revTPSS run on SnCd3Sc2O8 (Cm, no. 8), +2% strain applied along the [001] axis finished: orientationally averaged effective hole mass (harmonic average) = 3.661 m0
GGA-PBE run on BWO (Cmce, no. 64), +2% strain applied along the [001] axis (remark: doubtful) finished: orientationally averaged effective hole mass (harmonic average) = 1.865 m0
GGA-PBE run on YLa3O6 (Cm, no. 8) (remark: doubtful) finished: orientationally averaged effective hole mass (harmonic average) = 2.117 m0
rSCAN run on ZrSn3S8, sheet, -2.4% biaxial strain in its plane finished: orientationally averaged effective hole mass (harmonic average) = 0.366 m0
DFT-LDA run on ZnCd2S3 (I-4m2, no. 119), +1% strain applied along the [100] axis finished: orientationally averaged effective hole mass (harmonic average) = 0.317 m0, elastic strain energy = 0.453 meV per atom, tension-positive uniaxial stress = 0.658 GPa
WC run on alpha-cesium fluorosulfite (Pnma, no. 62), biaxially strained by -3% in the (001) plane finished: orientationally averaged effective hole mass (harmonic average) = 7.888 m0
GGA-PBEsol run on ordered In0.5Ga1.5O3 (R3, no. 146), biaxially strained by -1.2% in the (0001) plane (remark: doubtful) finished: orientationally averaged effective hole mass (harmonic average) = 1.415 m0
DFT-LDA run on SnSSe (Cc, no. 9), +1.6% strain applied along the [010] axis (remark: doubtful) finished: orientationally averaged effective hole mass (harmonic average) = 0.516 m0
r2SCAN meta-GGA run on Sn3SiO8 (R-3), +1% uniaxial strain along [11-20] (remark: doubtful) finished: orientationally averaged effective hole mass (harmonic average) = 2.163 m0
GGA-PBE run on ordered LiTa0.5Nb0.5O3 (R-3, no. 148), biaxially strained by -1% in the (0001) plane finished: orientationally averaged effective hole mass (harmonic average) = 1.691 m0
r2SCAN meta-GGA run on GaInO3 (R-3, no. 148), under +3.38% shear between [1-100] and [11-20] (remark: doubtful) finished: orientationally averaged effective hole mass (harmonic average) = 1.519 m0
optB88-vdW run on TiHfY2O7 (Cm, no. 8) (remark: doubtful) finished: orientationally averaged effective hole mass (harmonic average) = 3.696 m0
LAK run on ZnYbS2 (R-3m, no. 166) (remark: 4f levels left out) finished: orientationally averaged effective hole mass (harmonic average) = 0.654 m0
rSCAN run on ZrSc2BaO6 (P4/mmm, no. 123), in the unit cell of BaAl2ZrO6 finished: orientationally averaged effective hole mass (harmonic average) = 0.881 m0
GGA-PBEsol run on zirconium germanate (P-4m2, no. 115) (remark: doubtful) finished: orientationally averaged effective hole mass (harmonic average) = 1.560 m0
DFT-LDA run on Pb2Hg3S5 (I-4m2) (remark: doubtful) finished: orientationally averaged effective hole mass (harmonic average) = 0.417 m0
GGA-PBEsol run on AlSc2Ga3PN5 (P3, no. 143) finished: orientationally averaged effective hole mass (harmonic average) = 0.583 m0
DFT-LDA run on Al4N3P (Pm, no. 6) finished: orientationally averaged effective hole mass (harmonic average) = 0.388 m0
LDA (VWN) run on indium monoselenide, 2D slab, uniaxial Δa/a0 = +1%, with a the shortest lattice vector finished: orientationally averaged effective hole mass (harmonic average) = 0.661 m0
rev-vdW-DF2 run on h-boron nitride (P6_3/mmc, no. 194), +2% biaxial strain parallel to (0001), zero out-of-plane strain (remark: doubtful) finished: orientationally averaged effective hole mass (harmonic average) = 0.969 m0
GGA-PBE run on SnHfSr2O6 (P4/m, no. 83), +0.8% strain applied along the [100] axis finished: orientationally averaged effective hole mass (harmonic average) = 1.192 m0, elastic strain energy = 0.514 meV per atom, tension-positive uniaxial stress = 1.583 GPa
GLLB-SC run on Cd2MgS3 (P3m1), +1.2% biaxial strain in the (0001) plane finished: orientationally averaged effective hole mass (harmonic average) = 0.500 m0
GLLB-SC run on aluminium phosphate (I-4, no. 82), biaxially strained by -0.75% in the (001) plane (remark: doubtful) finished: orientationally averaged effective hole mass (harmonic average) = 5.671 m0
PBE+D3(BJ) run on Ge2SiN4 (R3m) finished: orientationally averaged effective hole mass (harmonic average) = 0.696 m0